Computed values

Within r²SCAN, K<sub>2</sub>Pb(SeO<sub>3</sub>)<sub>2</sub> (space group R-3m, #166) is found to have a hole mass (in the ab plane) of 2.7 m_e and a hole mass (along c) of 7.4 m_e.
CN<sub>3</sub>SO<sub>2</sub>F<sub>3</sub> (space group P2<sub>1</sub>/c, #14) was studied in r2SCAN+rVV10, where its field gradient Vzz (C) equals -2.91 ×10²¹ V/m², its field gradient's asymmetry (C) equals 0.02, its field gradient Vzz (S) equals 5.46 ×10²¹ V/m², its field gradient's asymmetry (S) equals 0.59, its quadrupole coupling size (S) equals 9.15 MHz and its highest NQR line (S) equals 4.83 MHz.
SrLaRh2Al4 (space group Amm2) was studied in r²SCAN, where its electrons per atom (filled shells, Al 3p) equals 2.2 and its band centre from the Fermi level (filled shells, Al 3p) equals -2.68 eV.
C<sub>14</sub>H<sub>17</sub>NO<sub>3</sub> (space group P-1, #2) was studied in r2SCAN+rVV10, where its distance to the next valence band equals 0.02 eV.
Within HSE06, Sr<sub>3</sub>InGaSi<sub>2</sub> (space group Imm2, #44) is found to have a calculated band gap of 0.00 eV.
Zr<sub>2</sub>Fe<sub>3</sub>Ni (space group P6<sub>3</sub>/mmc, #194) was studied in r²SCAN, where its states at the Fermi level equals 0.61 per eV per atom.
Sc<sub>5</sub>NiAu<sub>4</sub> (space group P4/mmm, #123) was studied in r²SCAN, where its wavelength (dip in reflectance) equals 500 nm and its reflectance (dip in reflectance) equals 27 %.
ZrTa (space group P4/nmm, #129) was studied in r²SCAN, where its quadrupole coupling size (Ta) equals 1209 MHz and its highest NQR line (Ta) equals 259 MHz.
Within r²SCAN, NaAu(NO<sub>3</sub>)<sub>4</sub> (space group P2<sub>1</sub>/c, #14) is found to have an energy above hull of 0.0 meV/atom, a cohesive energy of 3.65 eV/atom, a density of 3.24 g/cm³ and a formation energy with spin-orbit coupling of -0.443 eV/atom.
MgTeF6 (space group R-3) was studied in r²SCAN, where its elastic constant (C15) equals -4.3 GPa.
RhPtZn<sub>3</sub>Sn<sub>2</sub> (space group P6<sub>3</sub>/mmc, #194) was studied in r²SCAN, where its shear modulus equals 42.8 GPa, its Young's modulus equals 115 GPa, its Poisson ratio equals 0.35, its density equals 9.77 g/cm³, its hydrostatic bulk modulus equals 125 GPa and its universal anisotropy index equals 0.20.
MgCrP<sub>2</sub>O<sub>7</sub> (space group P2<sub>1</sub>/c, #14) was studied in r2SCAN+U, where its calculated band gap equals 2.18 eV.
LuRe2 (space group P63/mmc) was studied in r²SCAN, where its calculated band gap with spin-orbit coupling equals 0.00 eV.
Y<sub>5</sub>Al<sub>2</sub>Sb (space group I4/mcm, #140) was studied in r²SCAN, where its mean Bader charge (Y) equals 1.29 e, its mean Bader charge (Al) equals -2.03 e and its mean Bader charge (Sb) equals -2.20 e.
Within r²SCAN, BaAu2Zn3 (space group C2/m) is found to have a states at the Fermi level per eV per atom of its element (Ba 5d) of 0.55, a states at the Fermi level per eV per atom of its element (Au 5d) of 0.053 and a states at the Fermi level per eV per atom of its element (Zn 3d) of 0.005.
NaMnAs (space group P4/nmm, #129) was studied in r2SCAN shifted to the HSE06 gap, where its calculated onset above band gap equals 0.22 eV, its onset of direct absorption at 10 per μm equals 2.29 eV, its direct absorption at 589 nm equals 7.6 per μm and its efficiency of an ideal solar cell 0.5 μm thick by direct absorption equals 22.1 %.
BaAg2SiTeS3 (space group P1) was studied in r2SCAN+rVV10, where its bulk modulus equals 38 GPa.
Within GW (G0W0 from r2SCAN), MoTeSe (space group R3m, #160) is found to have a calculated least direct gap of 1.59 eV, a quasiparticle weight at valence top of 0.73, a quasiparticle weight at conduction bottom of 0.75, a calculated band gap with spin-orbit coupling of 1.03 eV and a calculated least direct gap with spin-orbit coupling of 1.46 eV.
Within r²SCAN, Sr<sub>2</sub>Ca<sub>2</sub>Zn (space group I4/mmm, #139) is found to have an absorption of a small sphere in water (400 to 700 nm) of 61 μm²/μm³ and an absorption of a small sphere in water (700 to 1350 nm) of 6.1 μm²/μm³.
Within r²SCAN, MnCuSb (space group F-43m, #216) is found to have a nearest neighbours (Cu–Sb) of 2.64 Å and a nearest neighbours (Mn–Cu) of 2.64 Å.
Within r²SCAN, Ti<sub>2</sub>IrAu<sub>2</sub> (space group Cmmm, #65) is found to have an energy of formation of -0.58 eV/atom.
Within r²SCAN, Sr<sub>2</sub>Ir<sub>3</sub>InGa<sub>4</sub> (space group P-4m2, #115) is found to have a states at Fermi level with spin-orbit coupling of 0.45 per eV per atom.
SrPt3P (space group P4mm) was studied in r²SCAN, where its width of hyperbolic range equals 0.00 eV and its mean interband ε2 from 800 to 2500 nm equals 27.
PdPtCu<sub>4</sub> (space group F-43m, #216) was studied in r²SCAN, where its energy of formation equals -0.07 eV/atom.
HgCdTe<sub>2</sub> (space group Cm, #8) was studied in r2SCAN+rVV10, where its distance to the next valence band equals 0.00 eV.
Within r²SCAN, Ta<sub>6</sub>Nb<sub>5</sub> (space group C2/m, #12) is found to have a states at the Fermi level of 1.27 per eV per atom.
Ba3SrGe2 (space group Ibam) was studied in r²SCAN, where its bulk over shear modulus equals 1.80, its longitudinal sound speed equals 2.75 km/s, its transverse sound speed equals 1.55 km/s, its mean sound speed equals 1.73 km/s, its Debye temperature equals 151 K and its minimum lattice thermal conductivity equals 0.28 W/(m K).
Within r²SCAN, BaCu<sub>2</sub>In<sub>3</sub> (space group P6/mmm, #191) is found to have a mean Bader charge (Ba) of 1.19 e, a mean Bader charge (Cu) of -0.34 e and a mean Bader charge (In) of -0.17 e.
Within r2SCAN+U, Mn<sub>5</sub>Ti<sub>3</sub>O<sub>16</sub> (space group Cm, #8) is found to have a nearest neighbours (Mn–O) of 1.88 Å and a nearest neighbours (Ti–O) of 1.90 Å.
Within r²SCAN, Ba<sub>6</sub>Ge<sub>2</sub>Bi (space group Immm, #71) is found to have a net spin moment (with spin-orbit coupling) of 0.78 μB per formula unit.
Within r²SCAN, Y<sub>4</sub>GeSe<sub>2</sub>S (space group P2/m, #10) is found to have a mean interband ε2 from 800 to 2500 nm of 7.2.
Within r²SCAN, ZrNi<sub>5</sub> (space group P6/mmm, #191) is found to have a volume of 12.5 Å³/atom.